Calculated properties

Formula  Space group  Case  Theory  Result
B2 MgTl  Pm-3m  Sn substituting for Tl, 12.5% Sn  DFT-LDA  density of states within about 0.4 eV of the Fermi level 0.394 states/eV per atom
BeCd4Se2Te3(010) surface  Cm  6.5 Å film  PBEsol+D3  ionization energy 5.52 eV
Cd3S2Se  P3m1  neutral V_S center (site 4 of 4), 36-atom cell  GGA-PBE  mean outward shift of the defect site's first shell of neighbours -0.147 Å; largest shift of a host atom 0.768 Å
trirutile-type MgTa2O6(001) surface  -  9.2 Å film  GGA-PBE  electron affinity 4.80 eV